Task: estimate the BEEF-vdW result for TaPdTe4 (space group Cm, monoclinic).
Answer: density of states within about 0.2 eV of the Fermi level 0.565 states/eV per atom